First-principles data

AuNiPdSn (space group P3m1) by DFT-PBEsol → unit-cell parameter a 3.989 Å, c-axis length 5.133 Å, mass per unit volume 11.29 g/cm^3, average distance from each atom to its closest neighbor 2.507 Å, shortest Ni–X distance (X in the first shell) 2.492 Å, longest Ni bond length in the first coordination shell 2.601 Å
GeO8SiTi2 (space group Imm2) by DFT-r2SCAN → unit-cell parameter a 6.253 Å, unit cell dimension b 6.294 Å, c-axis length 5.797 Å, mass per unit volume 4.723 g/cm^3, average distance from each atom to its closest neighbor 1.838 Å, shortest Ge–X distance (X in the first shell) 1.857 Å